Simulation summary

formula	symmetry	case	functional	ground-state Bader charge of Zr [e]	Zr Bader charge variation ΔQ with respect to the perfect lattice [e]
monoclinic ZrO2	P21/c	Cl on O's site next to Sr on Zr's site, charge -1, on the O site with 3 Zr at 2.05 to 2.16 Å, atom: Zr with 6 O at 2.04 to 2.22 Å and 1 Cl at 2.48 Å, 2.5 Å from the defect	r²SCAN	2.58	-0.08